| formula | case | theory | remark | log10 of the uptake rate on TiN(100) over that on SiO2 (150 °C) | log10 of the uptake rate on TiN(100) over that on SiO2 (250 °C) |
|---|---|---|---|---|---|
| bare TiN(100) vs. amorphous SiO2 (4.1 OH nm⁻²) | initial uptake of tetrakis(dimethylamido)molybdenum after the inhibitor (dimethylamino)trimethylsilane (100 Pa; a layer with a one-molecule gap in each cell wherever it stays), partial pressure of the precursor: 10 Pa | transition-state theory on r2SCAN+rVV10 (no better than guessing on published processes) | this method missed its lab check on sticking probabilities; first steps on ideal surfaces, not a film's selectivity; one patch of a glass that a learned potential made; the slab has a lower form; this approach missed its lab check on selectivity; uptake on SiO2 is rough; uptake on TiN(100) may be too high | 13.0 | 12.2 |